First-principles data

At the PBEsol level, the band of the Si-O stretch of OH bonded to Si (mixed with the bend of OH bonded to Si; motion of the slab's own bonds; 6 modes per cell) at the reacting site before the step O-SiMe3* + Si2Cl6 → O-Si(SiCl3)Cl2* + SiMe3Cl (earlier: SiMe3(NMe2) binds at O-H and loses NMe2 as HNMe2; SiCl3 = trichlorosilyl) on α-cristobalite SiO2(101) with 4.9 single silanols per nm² (1.6 nm² cell) shows a ⟨d⟩ of the stretching bonds of 1.641 Å.

At the PBEsol level, the band of the C-H stretch of CH3 bonded to N (the 2nd highest in wavenumber of 3 such; one mode per cell) at the reacting site after the step N-H* + Hf(NMe2)4 → N-Hf(NMe2)3* + HNMe2 on amorphous Si3N4 slab bearing 4.3 NH2 and 4.3 NH per square nanometer of surface (in-plane cell area of 1.2 nm²) (remark: one small patch, and a learned potential made the glass; the product may have lower forms) shows a ⟨d⟩ of the stretching bonds of 1.110 Å.